amorphous InGaZnO$_{4}$ cooled from the melt at 270 K/ps, O atom (bonded to 2 In and 1 Ga; 3.71 Å from the defect) at an O vacancy (charge 0; the missing O was bonded to 2 In and 2 Zn; nearest metals Zn at 1.7 Å, In at 1.9 Å, In at 2.1 Å, Zn at 2.6 Å and Zn at 3.2 Å)
functional: LAK on r2SCAN geometries
remark: such values missed their lab check; a learned potential made the glass
electric quadrupole coupling constant C_Q of the O-17 nucleus: 5.01 MHz

gaseous SbH2(tBu)
functional: PBE0-D3(BJ)
Sb-L bond length (L bound through H): 1.713 angstrom
Sb-L bond length (L bound through C): 2.198 angstrom
intrinsic atomic orbital charge on the central Sb: 0.37 e
q(Sb) of the central atom from Bader analysis: 0.95 e

[Ru(H$_{2}$O)$_{6}$]³⁺(aq) + C$_{2}$H$_{2}$N$_{3}$⁻(aq) ⇌ [Ru(C$_{2}$H$_{3}$N$_{3}$)(OH)(H$_{2}$O)$_{4}$]²⁺(aq) + H$_{2}$O, ligand, in any protonation state: 1,2,3-triazole
functional: ωB97M-V/C-PCM//B3LYP-D4 with no outer waters
remark: the same calculation in ωB97M-V/SMD missed its lab check
log K for binding at 25 °C: 37.9

La,Nb-codoped polar orthorhombic Hf$_{0.5}$Zr$_{0.5}$O$_{2}$ (Pca2₁) with 12.5% La and 12.5% Nb on the cation sites, relaxed lattice parameters and positions (zero stress), one Hf$_{12}$Zr$_{12}$La$_{4}$Nb$_{4}$O$_{64}$ SQS, no configurational averaging
functional: r2SCAN+rVV10
cell volume normalised by the number of cation sites: 34.80 Å^3
d$_{polar}$, anion average, referenced to fluorite sites: 0.272 angstrom

two-atom system of uncharged Y and Te in free space, lowest electronic state found, unrestricted calculation
functional: scalar-relativistic CCSD(T)
remark: unlike r2SCAN's
number of unpaired electrons (n$_{α}$ − n$_{β}$) at r = 1.6 Å: 1

Si(100)-(2×1) slab fully Cl-capped at the dimers, one Cl per dimer atom, etch step (*Ge)(*Si)SiCl2 + HCl(g) → (*Si)SiCl3 + *GeH (HCl breaking the Si-Ge back bond; once the site has reacted with 1 Cl2; Ge in place of one of the site's Si neighbours), periodic surface cell, 1.18 nm² in area
functional: transition-state theory on RPBE//r2SCAN+rVV10
remark: r2SCAN+rVV10 missed its lab check on barriers; includes the strain of a crowded layer
log10 of the reaction rate per free site (s⁻¹) from the gas at 1 Torr and 25 °C: -31.1
log10 of the reaction rate per free site (s⁻¹) from the gas at 1 Torr and 250 °C: -16.6
log10 of the reaction rate per free site (s⁻¹) from the gas at 1 Torr and 600 °C: -8.7

aqueous cleavage of the Ge-Ge bond of Ge(OH)2-Ge on an edge of a ten-atom cage cut from germanium and capped with H, as on a (100) face (a cluster model of germanium) by HF, 3 additional explicit water molecules, 1 M etchant, associative mechanism
functional: r2SCAN-D4/SMD//B3LYP-D4
remark: this method missed its lab check
G(product complex) − G(separated reactants) at 25 °C: 8.8 kJ mol⁻¹

initially bare Pt(111), after adsorbing 22.5 H per nm², 0.80 nm² cell
functional: r2SCAN+rVV10
remark: a rebuilt layer, which a real surface needn't reach; r2SCAN+rVV10's magnetism here may be an artefact; this method missed its lab check on level shifts
vacuum level relative to the Fermi level: 4.92 eV
change in surface work function compared with the surface before modification: -0.87 eV

clean (110) surface of RuAl, Nb atom (in Cl3Nb; bonded to 3 Cl, and to 2 Ru and 2 Al of the surface) of reacted NbCl5 (split into Cl3Nb (on Al and Ru) and 2 × Cl (on Al and Ru)), surface concentration Γ = 1.00 nm⁻²
functional: r2SCAN ΔSCF on r2SCAN+rVV10 geometries
remark: its lab check passed, but had no case like this; its calibration, in a metal, may not carry over; other products may be lower; less sure for a transition metal in a compound
Nb 3d5/2 XPS peak position on a Fermi-referenced binding-energy scale calibrated with one measured line: 204.53 eV

gas-phase ion-pair formation e⁻ + GaCl(NMe2)2 → GaCl(NMe2)⁻ + NMe2⁺ + e⁻
functional: PBE0-D3(BJ)//ωB97X-D3(BJ)
remark: not checked against measurements; a ground state's spin is unsure; the ion is taken intact, though it has a lower isomer
minimum energy thermochemically required for the reaction at 0 K: 9.36 eV

dicopper oxide in Pn$\bar{3}$m, #224, substitutional C on the Cu site (CCu)
functional: r²SCAN
nearest-neighbour distance d$_{NN}$ of C (neighbour: O), charge +1: 1.27 angstrom
C off-site displacement, q = +1: 1.56 angstrom

bcc Mo(110) / 7 atomic planes of N-terminated rock-salt TiN(111) / fcc Cu(111) junction, written from the bottom layer up, lattice-matched with 10:9:12 surface cells, strains up to 1.9%, close-packed rows misoriented by 0° at the lower interface and 29° at the upper
functional: r²SCAN
remark: this method missed its lab check; an idealized interface
work of adhesion W$_{ad}$ between the bottom Mo layer and the TiN: 4.87 J m-2
W$_{a}$ of the upper Cu/TiN interface: 2.06 J m-2